DFT results

1. K₂Pb₂Te₂S [No. 12]: r2SCAN+rVV10 average atomic basin volume of potassium from Bader analysis 23.1 Å3, average atomic basin volume of lead from Bader analysis 34.5 Å3, average atomic basin volume of tellurium from Bader analysis 52.7 Å3, average atomic basin volume of sulfur from Bader analysis 36.8 Å3
2. LiHgBr₃ [No. 36]: r2SCAN+rVV10 shifted to the HSE06 gap real part of the refractive index for E ∥ a at 589 nm 2.06, refractive index n along [010] at λ = 589 nm 2.08, refractive index along the c axis at 589 nm 2.25
3. RbSr2IO6 [R-3]: HSE06 hybrid DFT theoretical min. direct gap 4.92 eV, theoretical Eg (with SOC) 4.56 eV, theoretical Eg^dir (with SOC) 4.92 eV
4. Li₃OsCl₈ [No. 21]: r2SCAN meta-GGA splitting between the top valence band and the next same-spin band 0.00 eV